Simulation summary

According to G0W0@ωB97X-D3(BJ)//ωB97X-D3(BJ), gaseous C2F5COF (name: pentafluoropropionyl fluoride) (remark: not checked against measurements) has a binding energy of occupied level 11 counted down from the HOMO, degenerate levels counted once of 20.6 eV, a binding energy of occupied level 12 counted down from the HOMO, degenerate levels counted once of 21.6 eV, a binding energy of occupied level 13 counted down from the HOMO, degenerate levels counted once of 21.8 eV, a binding energy of occupied level 14 counted down from the HOMO, degenerate levels counted once of 22.8 eV, a binding energy of occupied level 15 counted down from the HOMO, degenerate levels counted once of 24.4 eV and a binding energy of occupied level 16 counted down from the HOMO, degenerate levels counted once of 26.9 eV.